Calculated properties

1. strontium carbide-I, under biaxial strain of -0.5% in the (100) plane: PET-OMat-S (machine-learned potential) E(ε) − E(0) 0.366 meV/atom, average in-plane stress (tensile positive) -0.650 GPa
2. τ-MnAl (space group P4/mmm), -2.4% biaxial strain in the (110) plane: SevenNet-l3i5 (machine-learned potential) E(ε) − E(0) 8.999 meV/atom, average in-plane stress (tensile positive) -4.705 GPa
3. Ba3CaTe4 (space group Cmmm), -1% biaxial strain in the (001) plane: PET-MAD-S 1.6+D3(BJ) (machine-learned potential) E(ε) − E(0) 1.628 meV/atom, average in-plane stress (tensile positive) -0.670 GPa
4. Ti2Mo2S5Se3 (space group P3m1), +2.25% shear strain between [11-20] and [1-100]: GFN1-xTB (tight binding) E(ε) − E(0) 1.168 meV/atom, τ_shear 0.888 GPa
5. Zr3GeO8 (space group I-42m, #121), under biaxial strain of +2% in the (110) plane: r²SCAN E(ε) − E(0) 9.229 meV/atom, average in-plane stress (tensile positive) 6.438 GPa
6. Si4C3Ge (space group Pmm2, #25), under biaxial strain of +2% in the (001) plane: PBEsol (remark: doubtful) E(ε) − E(0) 8.995 meV/atom
7. chalcopyrite silver gallium sulfide, under biaxial strain of -3% in the (110) plane: r²SCAN E(ε) − E(0) 12.70 meV/atom, average in-plane stress (tensile positive) -3.124 GPa
8. In7N2P4As (space group R3m, #160), [11-20] axis strained by -2.25%, remaining dimensions unchanged: r2SCAN+D4 E(ε) − E(0) 4.586 meV/atom, applied uniaxial stress (σ > 0 for tension) -2.953 GPa
9. InGa4P3As2 (space group R3m), +1.5% uniaxial strain along [11-20]: LDA E(ε) − E(0) 1.741 meV/atom, applied uniaxial stress (σ > 0 for tension) 1.734 GPa
10. Y4FeRuNi2 (space group I4/mmm), -2.25% biaxial strain in the (110) plane, other dimensions held: PET-OMat-S (machine-learned potential) E(ε) − E(0) 12.49 meV/atom, average in-plane stress (tensile positive) -4.975 GPa
11. ZnSiN2 (space group I-42d), +3% biaxial strain in the (110) plane: PBEsol E(ε) − E(0) 24.19 meV/atom, average in-plane stress (tensile positive) 12.22 GPa
12. chalcopyrite zinc silicon phosphide, uniaxial strain ∥ [110]: -1%: vdW-DF2 E(ε) − E(0) 0.843 meV/atom, applied uniaxial stress (σ > 0 for tension) -1.277 GPa